Simulation summary

Task: estimate the DFT-r2SCAN result for Br$_4$Cl$_2$RuTl$_2$ (C2/m, no. 12) (-0.75% biaxial strain in the (010) plane).
Answer: V/N 28.8 Å3/atom

Task: estimate the DFT-r2SCAN result for ordered Zr$_2$FePtSb$_{0.5}$As$_{1.5}$ (C2, no. 5) (-1.5% biaxial strain in the (100) plane).
Answer: V/N 18.3 Å3/atom

Q: What does PET-OMat-S (machine-learned potential) give for Cr3Au5 (Cmmm) (-3% biaxial strain in the (001) plane) (remark: not the ground state)?
A: The V/N is 16.8 Å3/atom.

Task: estimate the PET-MAD-S 1.6 (machine-learned potential) result for AuCu$_3$La$_4$Rh$_2$ (Cm, no. 8).
Answer: V/N 22.4 Å3/atom